DFT results

[r2SCAN+rVV10] K2Na2CdP2 [R-3m]: ρ = 2.31 g cm⁻³, energy relative to competing phases = 63 meV atom⁻¹, cohesive energy of the solid = 2.19 eV atom⁻¹
[PBE] LiAuGe [F-43m]: ρ = 8.16 g cm⁻³, energy relative to competing phases = 78 meV atom⁻¹, cohesive energy of the solid = 3.10 eV atom⁻¹, density of states at the Fermi energy = 0.43 per eV per atom
[r2SCAN] Sc2Rh2IrZn [P-3m1]: ρ = 9.99 g cm⁻³, energy relative to competing phases = 9 meV atom⁻¹, cohesive energy of the solid = 5.51 eV atom⁻¹, density of states at the Fermi energy = 0.29 per eV per atom
[PBE] MoH2 [P63mc]: ρ = 7.77 g cm⁻³, energy relative to competing phases = 59 meV atom⁻¹, cohesive energy of the solid = 3.56 eV atom⁻¹, density of states at the Fermi energy = 0.29 per eV per atom
[r2SCAN] rhombohedral CdUO4: ρ = 9.12 g cm⁻³, energy relative to competing phases = 17 meV atom⁻¹, cohesive energy of the solid = 5.62 eV atom⁻¹
[r2SCAN] ScCoH3 [Cmcm]: ρ = 4.56 g cm⁻³, cohesive energy of the solid = 3.66 eV atom⁻¹
[r2SCAN+rVV10] MgGeTe2 [R-3m]: ρ = 5.53 g cm⁻³, energy relative to competing phases = 80 meV atom⁻¹, cohesive energy of the solid = 3.19 eV atom⁻¹
[r2SCAN] TlSbSiO6 [P-31c]: ρ = 7.33 g cm⁻³, cohesive energy of the solid = 4.70 eV atom⁻¹